rhombohedral In$_4$BiSb$_3$S$_8$ (R$\bar{3}$m, no. 166)
functional: MACE-MPA-0 (machine-learned potential)
formation energy from the elements: -0.30 eV atom⁻¹

trigonal ordered Hg$_{0.375}$Zn$_{0.625}$S$_{0.75}$Se$_{0.25}$ (P3m1, no. 156), Au$_{\mathrm{Hg}}$ defect (site 3 of 3), 1/9 substitution
functional: GGA-PBEsol
energy of substitution: 0.65 eV

AuCo₃N (Pm-3m), Au-site Mn, 1 in 8
functional: PBEsol+DMFT
highest long-lived on-site d-electron moment in the paramagnetic (PM) phase: 3.952 μ_B
max. d-shell μ$_{inst}$: 4.047 μ_B

trigonal CdAt$_2$ (P$\bar{3}$m1, no. 164), two-dimensional (2D) nanosheet, 1L nanosheet
functional: TPSS
E$_{vac}$ − E$_{CBM}$: 3.70 eV

Ta5C2N3 (Cm), Nb substituting for Ta (site 5 of 5), 1 in 15
functional: r2SCAN+SOC
DOS within ~0.4 eV of E$_F$: 0.448 states/eV per atom

trigonal lead cadmium selenide Pb$_2$CdSe$_3$ (P$\bar{3}$m1, no. 164), (10$\bar{1}$0) surface plane, d$_{slab}$ = 7.3 Å
functional: r2SCAN+rVV10+SOC
remark: doubtful: it includes the strain energy of another functional's geometry
specific surface energy: 0.51 J/m²

monoclinic Sb$_2$TeSe$_4$ (C2/m, no. 12)
functional: rev-vdW-DF2
bulk modulus B$_0$: 14 GPa

tetragonal Co$_2$Ni$_3$ intermetallic (I4/mmm, no. 139), (110) surface plane, d$_{slab}$ = 5.2 Å
functional: GGA-PBEsol
mean NN distance: 2.408 angstrom
slab thickness d between the centres of the outermost atoms: 3.377 angstrom
minimum nearest-neighbour distance: 2.398 angstrom

orthorhombic ordered Sc$_4$Pt$_3$Sn$_{0.5}$Ge$_{0.5}$ (Fmm2, no. 42)
functional: GGA-PBEsol
formation energy from the elements: -1.07 eV atom⁻¹

PtCu (Pmc21)
functional: GGA-PBEsol
V/N: 13.3 A^3/atom

monoclinic ordered In$_{0.2}$Ga$_{0.8}$P$_{0.5}$Sb$_{0.5}$ (Cm, no. 8), neutral V$_{\mathrm{Ga}}$ defect (site 8 of 8), pure-element reservoirs, 40-atom supercell
functional: MACE-MPA-0 (machine-learned potential)
formation energy E$_f$: 0.99 eV

orthorhombic barium oxide BaO$_3$ (Aea2, no. 41), (010) surface plane, d$_{slab}$ = 14.3 Å
functional: DFT-LDA
calculated smallest direct gap: 2.142 eV

hexagonal ordered Zr$_{0.5}$Ti$_{0.5}$As (P6$_3$mc, no. 186), (11$\bar{2}$0) surface plane, d$_{slab}$ = 3.7 Å
functional: r²SCAN
mean NN distance: 2.534 angstrom
slab thickness d between the centres of the outermost atoms: 2.434 angstrom
minimum nearest-neighbour distance: 2.501 angstrom

KHI2 (I4/mcm)
functional: r²SCAN
V/N: 34.9 A^3/atom

monoclinic Ge$_2$SnF$_8$ (C2/m, no. 12)
functional: r2SCAN+rVV10
length of lattice vector a: 9.126 angstrom
cell parameter along the b axis: 7.167 angstrom
lattice parameter c: 5.054 angstrom
D$_{calc}$: 4.315 g/cm³
mean NN distance: 1.941 angstrom
cell angle beta (conventional cell): 104.4 °

tetragonal Zr$_3$GeO$_8$ (I$\bar{4}$2m, no. 121), Re$_{\mathrm{Ge}}$ defect, 1/4 substitution
functional: DFT-LDA
total spin moment per cell: 1 μ_B

monoclinic ordered Hf$_{0.75}$Zr$_{0.25}$S$_{1.25}$Te$_{0.75}$ (Pm, no. 6), neutral V$_{\mathrm{Te}}$ defect (next to 1 Hf and 2 Zr), supercell size: 24 atoms
functional: HSE06+D3(BJ)
remark: doubtful: a hybrid seldom loses a moment, so this one has probably kept a false state from its start
calculated E$_{gap}$ (HOMO-LUMO): 0.000 eV
total spin moment per cell: 0.000 μ_B
largest atomic spin magnetic moment: 0.045 μ_B

rhombohedral Zr$_3$TaC$_2$N$_2$ (R$\bar{3}$m, no. 166), (11$\bar{2}$0) surface plane, d$_{slab}$ = 6.4 Å
functional: r²SCAN
calculated energy gap: 0.00 eV

orthorhombic strontium tin oxide Sr$_2$SnO$_4$ (Cmce, no. 64), Te$_{\mathrm{Sn}}$ defect, 1/4 substitution
functional: GGA-PBEsol
energy of substitution: 2.78 eV

tetragonal yttrium nickel zinc germanide Y$_2$Ni$_3$ZnGe$_4$ (P$\bar{4}$m2, no. 115)
functional: r²SCAN
length of lattice vector a: 4.048 angstrom
lattice parameter c: 9.898 angstrom

rhombohedral Bi2Te3 (R-3m), Ta substituting for Bi, 1 in 14
functional: PET-OMat-S (machine-learned potential)
remark: doubtful: it includes the strain energy of another functional's geometry
energy of substitution: 0.71 eV

trigonal indium gallium aluminum nitride InGa$_3$Al$_2$N$_6$ (P31m, no. 157), (10$\bar{1}$0) surface plane, d$_{slab}$ = 9.6 Å
functional: r2SCAN+rVV10
IP: 6.18 eV

monoclinic YSc$_5$SiSe$_3$S$_2$ (Cm, no. 8)
functional: r²SCAN
DOS within ~0.4 eV of E$_F$: 0.441 states/eV per atom

tetragonal gallium telluride Ga$_2$Te$_3$ (I4$_1$md, no. 109)
functional: r²SCAN
length of lattice vector a: 7.753 angstrom
lattice parameter c: 11.90 angstrom